Simulation summary

At the r²SCAN level, B-doped Σ11 (113)[1$\bar{1}$0] symmetric tilt grain boundary in fcc Au (most stable site, one solute atom per 0.71 nm²) shows a shortest B-Au distance from the solute of 2.24 Å, a Bader charge of the B solute of 0.36 e and a Voronoi volume of the B solute of 11.1 Å³.